Within DFT-HSE06, the vacancy-H pair (V_N–Hᵢ) in zinc-blende boron nitride (most stable geometry for each charge state) (remark: it may have changed its form; not checked against measurements) is found to have a change in formation energy at -2% biaxial strain in the (001) plane in the most favourable orientation (charge +1, Fermi level at the valence band top) of 54 meV.
Within DFT-HSE06, an aluminum–arsenic divacancy (V_Al–V_As) in cubic aluminium arsenide (most stable geometry for each charge state) (remark: it may have changed its form; not checked against measurements) is found to have a change in formation energy at -2% biaxial strain in the (001) plane in the most favourable orientation (charge -2, Fermi level at the valence band top) of -549 meV and a change in formation energy at -1% strain under uniaxial stress along [110] in the most favourable orientation (charge -2, Fermi level at the valence band top) of -228 meV.
The B-B pair (B_C–B_C) in 3C-carborundum in F4̄3m (most stable geometry for each charge state) was studied in DFT-HSE06 (remark: it may have changed its form; not checked against measurements), where its change in formation energy at -2% biaxial strain in the (001) plane in the most favourable orientation (charge +1, Fermi level at the valence band top) equals -73 meV.
Within DFT-HSE06, substitutional Mn (Mn_Si) in diamond cubic elemental silicon (most stable geometry for each charge state) (remark: a charge isn't stable at this strain) is found to have a change in formation energy at -2% biaxial strain in the (001) plane in the most favourable orientation (charge +1, Fermi level at the valence band top) of 145 meV.